ZrGa₆ in Fm3̄m / r2SCAN / heat of formation: -0.22 eV per atom
triclinic double perovskite Sr₂MgMoO₆ / MS-PBEl (remark: doubtful: it includes the strain energy of another functional's geometry) / heat of formation: -2.59 eV per atom
ZrWV₂C₄ in C2/m / BEEF-vdW / heat of formation: -0.39 eV per atom
Ga₅Al₂N₇ in Imm2, Imm2 configuration, 48% heteroatomic pairs / PET-OMAD-S (machine-learned potential) / heat of formation: -0.86 eV per atom
SrCa₂YTe₄ in P2/m / HSE06 / heat of formation: -1.76 eV per atom
BaIn₆Al₂ in P4/mmm / PBEsol / heat of formation: -0.10 eV per atom
monoclinic LaTaO₄ / PBEsol / heat of formation: -3.34 eV per atom
NbOCl₂ in C2/m / r2SCAN+D3(BJ) / heat of formation: -2.11 eV per atom [expt.: NbOCl2 (C2): formation enthalpy -185 kcal/mol]
CaLaInSn in Amm2 / PBEsol / heat of formation: -0.66 eV per atom
Zr₂Ti₂Fe₂As₃ in P1 / r2SCAN / heat of formation: -0.69 eV per atom
VMoN2 in P-6m2 / LDA (remark: doubtful: it includes the strain energy of another functional's geometry) / heat of formation: -1.21 eV per atom
AgCuNiSn in Pmmm / PBEsol / heat of formation: -0.01 eV per atom
K₂TeI₂Br₂ in P4₂/mnm / PET-OMAD-S (machine-learned potential) / heat of formation: -1.11 eV per atom
Cr₂Ru₅Rh₅ in P4̄m2 / r2SCAN / heat of formation: 0.10 eV per atom
Li₂Ga₂Se₃Te in C2 / HSE06 / heat of formation: -0.97 eV per atom
Al₂TeSe in P3m1 / PET-OMat-S+D3(BJ) (machine-learned potential) / heat of formation: -0.43 eV per atom
Co5CuAl4 in P4/mmm / r2SCAN / heat of formation: -0.36 eV per atom
ZnAs₂ in Pa3̄ / SCAN+rVV10 / heat of formation: 0.13 eV per atom [expt.: ZnAs2 (P21/c): formation enthalpy -10 kcal/mol, or -0.145 eV/atom (298 K)]
Cs2Rb2KCuP2 in R-3m / HSE06 / heat of formation: -0.23 eV per atom
Sc4AgHg2In in R-3m / r2SCAN / heat of formation: -0.46 eV per atom
hexagonal WC in P6̄m2 / PBEsol / heat of formation: -0.24 eV per atom [expt.: formation enthalpy -39 kJ/mol, or -0.2 eV/atom (298 K)]
RhCuF₆ in C2/m, C2/m configuration, 33% heteroatomic pairs / r2SCAN (remark: doubtful: it includes the strain energy of another functional's geometry) / heat of formation: -1.69 eV per atom
Ge₃Si₆C in R3m / r2SCAN / heat of formation: 0.22 eV per atom
V₃CrC₄ in P4/mmm / PBEsol / heat of formation: -0.38 eV per atom